Calculated properties

Formula, Space group, Method, Bulk modulus B0 [GPa]
Ta6VCr2Co3, Immm, MACE-MPA-0 (machine-learned potential), 237
TiMoNiAl, "F-43m, no. 216", optB88-vdW, 163
CoNi3, "I4/mmm, no. 139", EAM (force field), 180
Li4CuNI2, Immm, PBEsol, 33
YPt2Cu, "I4/mmm, no. 139", PET-OMAD-S (machine-learned potential), 151
InGa3Al2P6, Pmm2, GFN1-xTB (tight binding), 71
Ca2MgNSb, "P4/mmm, no. 123", SevenNet-0 (machine-learned potential), 69
RbCsNa2SeS, Imm2, PBEsol, 22
TaIr5, "Cmmm, no. 65", SevenNet-0 (machine-learned potential), 338
Zn2Sc3InO8, "R-3m, no. 166", MACE-MPA-0 (machine-learned potential), 149
Sn3AsO4F3, "R3, no. 146", PBEsol, 12
Ba4Ga4AlSi3, "I-42m, no. 121", PBEsol, 28
V4Cr, "I4/m, no. 87", PBEsol, 211
HfTi2C3, "P-3m1, no. 164", HSE06, 203
Sr2Se3S3, "P1, no. 1", PBEsol, 35
Sr3Sc4O9, "R-3, no. 148", PBEsol, 137